compound & symmetry & system & functional & remark & result & experimental value \\
\hline
ordered SnGe0.5Si1.5N4 & Pm, no. 6 & - & DFT-PBE & - & cell parameter a 8.074 Å; b-axis length 3.117 Å; length of lattice vector c 8.078 Å; ρ 4.687 g/cm³; mean NN distance 1.800 Å; conventional unit cell angle β 118.0 degrees & - \\
SiGe5C6 & P31m, no. 157 & - & PET-OMat-S (machine-learned potential) & - & longitudinal wave velocity of the polycrystalline aggregate 8.210 km s⁻¹; vt (polycrystal) 5.227 km s⁻¹; θD^el 749.4 K & - \\
TaWS4 & Cm & sheet, 3 layers & PBE+D3(BJ) & - & work function 5.85 eV & - \\
W3ReO12 & P4/mmm, no. 123 & N on the O site (site 2 of 5), 1 in 24 & DFT-PBE & doubtful: the average over energy may be far from the value at the Fermi level itself, and can even change the other way & DOS within ~0.4 eV of EF 0.146 states/eV per atom & - \\
ZrGe3Si2N8 & Imm2, no. 44 & - & HSE06@PBE & - & calculated max. energy gap near EF 3.121 eV; calculated E_gap (HOMO-LUMO) 3.121 eV & - \\
zincblende indium phosphide & - & - & DFT-PBE & - & conduction-band effective mass 0.04 m_0 & electron mass 0.078 m_e (298 K) \\
ordered SnZr0.5Ti0.5S4 & P2/m, no. 10 & - & DFT-r2SCAN & - & calculated electronic band gap 0.00 eV & - \\
In2GaP3(11-20) & P3m1, no. 156 & 6.1 Å film & HSE06@PBE & - & calculated smallest direct gap 1.511 eV & - \\
ordered Sc0.6In0.4N & I4/mmm, no. 139 & - & DFT-PBEsol & - & minimum optical phonon frequency ω_min at the Γ point (imaginary modes negative) 96.36 cm⁻¹ & - \\
InGa2AsSb2 & P3m1, no. 156 & - & DFT-r2SCAN & - & DOS within ~0.4 eV of EF 0.056 states/eV per atom & - \\
KNa4CuSb2 & R-3m, no. 166 & - & DFT-PBEsol & - & mean atomic volume 27.9 Å³/atom & - \\
In2SeS & P63mc & sheet, 1 layer & PW91 & doubtful: it includes the strain energy of another functional's geometry & formation energy per atom -0.53 eV atom⁻¹ & - \\
ordered In0.5Ga0.5As & P1, no. 1 & - & PBEsol0 & doubtful: the step to a band edge, which was taken from another method's bands, may not hold here & calculated max. energy gap near EF 1.253 eV; calculated E_gap (HOMO-LUMO) 1.253 eV & In0.5Ga0.5As (alloy): band gap 0.8 eV (polycrystal, 100 K, direct, n = 5e16 to 2.5e18 cm-3, photoconductivity) \\
ordered In0.5Ga0.5P0.5Sb0.5 & R3m, no. 160 & - & DFT-PBE & - & DOS within ~0.2 eV of EF 0.153 states/eV per atom; ⟨vF⟩ 3.628 10⁵ m/s & - \\
ordered Ge0.5Si0.5O2(110) & I41md, no. 109 & 6.5 Å film & DFT-PBEsol & - & ionization potential (IP) 8.52 eV & - \\
HfMoCo4 & F-43m, no. 216 & neutral Mo-on-Co antisite, 24-atom cell & DFT-PBEsol & - & average outward relaxation of the first-neighbor shell around the defect 0.023 Å; displacement d_max of the most displaced host atom 0.120 Å & - \\
cubic barium stannate & Pm-3m, no. 221 & neutral missing Sn atom, 40-atom cell, from the pure elements & DFT-PBEsol & - & E_f 10.62 eV & - \\
Ga4AlAsP3Sb & Cm & - & SevenNet-l3i5 (machine-learned potential) & - & G_VRH 34.43 GPa; E_Hill 87.80 GPa; maximum phonon frequency at Γ (simulation cell) 403.9 cm⁻¹; energy relative to the composition-weighted average of Ga4AlAs4Sb and Ga4AlP4Sb in their Cm forms -5.574 meV per atom; ν (Hill average) 0.275; empirically predicted hardness HV 5.199 GPa & - \\
ordered Ge0.7Si0.3 & R3m, no. 160 & neutral Si-on-Ge antisite (site 5 of 7), 30-atom cell & DFT-PBEsol & - & average outward relaxation of the first-neighbor shell around the defect -0.039 Å; displacement d_max of the most displaced host atom 0.042 Å & - \\
Hf8Al3Ge & P422 & - & PET-OMat-S (machine-learned potential) & - & formation energy per atom -0.37 eV atom⁻¹ & - \\
La4Sc3InO12 & P-1 & - & DFT-PBEsol & - & average distance between Sc and its 6 nearest neighbours 2.103 Å & - \\
Ta2TiVO8 & Cm, no. 8 & - & DFT-PBEsol & - & formation energy per atom -2.94 eV atom⁻¹ & - \\
1T-palladium ditelluride & - & - & DFT-PBEsol & - & DOS within ~0.2 eV of EF 0.490 states/eV per atom & - \\
yttrium orthoaluminate (YAlO3) & R32, no. 155 & - & rVV10 & - & calculated max. energy gap near EF 4.084 eV; calculated E_gap (HOMO-LUMO) 4.084 eV & - \\